First-principles data

* kyanite (Al$_2$SiO$_5$) [P$\bar{1}$], neutral O monovacancy (site 3 of 10), 32-atom cell, from the pure elements: r2SCAN+rVV10 (remark: doubtful: it includes the strain energy of another functional's geometry) formation energy E$_f$ 6.62 eV
* Ba$_3$HfTi$_2$O$_9$ [Pmm2], neutral Hf antisite on the Ba site (site 2 of 2), 30-atom cell, from the pure elements: MACE-MPA-0+D3(BJ) (machine-learned potential) formation energy E$_f$ 1.63 eV
* C [R$\bar{3}$m], neutral monovacancy (site 2 of 2), 36-atom cell, from the pure elements: SCC-DFTB+LJ (tight binding) (remark: doubtful: it includes the strain energy of another functional's geometry) formation energy E$_f$ 8.15 eV
* MgIn$_2$ [C2/m], neutral Mg antisite on the In site, 27-atom cell, In-rich: r2SCAN+rVV10 (remark: doubtful: it includes the strain energy of another functional's geometry) formation energy E$_f$ 0.17 eV
* Na$_2$NBr [P$\bar{6}$m2], neutral Na monovacancy (next to 6 Br), 32-atom cell, from the pure elements: DFT (PBEsol) formation energy E$_f$ 0.77 eV
* β-Si3N4 [P63/m], neutral Si vacancy, 28-atom cell, Si-rich: AM05 (remark: doubtful: it includes the strain energy of another functional's geometry) formation energy E$_f$ 11.64 eV
* FeN [I-4m2], neutral Fe vacancy, under +2.4% of biaxial strain in the (001) plane, 32-atom cell, Fe-rich: PET-OMat-S (machine-learned potential) formation energy E$_f$ 1.80 eV
* W$_4$S$_5$Se$_3$ [P3m1], neutral interstitial W, 36-atom cell, from the pure elements: PET-OMat-S (machine-learned potential) (remark: doubtful: it includes the strain energy of another functional's geometry) formation energy E$_f$ 3.33 eV
* BaSrNb$_2$O$_6$ [P4/mmm], neutral Nb monovacancy, 30-atom cell, from the pure elements: MACE-MPA-0 (machine-learned potential) formation energy E$_f$ 1.69 eV
* In$_2$YAlN$_4$ [P3m1], neutral In monovacancy (site 2 of 2), under +1.5% of biaxial strain in the (0001) plane (on the ordered crystal's own axes), 32-atom cell, from the pure elements: PET-OMat-S (machine-learned potential) formation energy E$_f$ 5.81 eV
* Ti$_2$AlCu [P4/mmm], neutral N interstitial defect, 32-atom cell, from the pure elements: DFT (PBEsol) formation energy E$_f$ -2.61 eV
* cubic RbCdF$_3$, neutral Cd monovacancy, 40-atom cell, from the pure elements: PET-OMat-S (machine-learned potential) formation energy E$_f$ 6.66 eV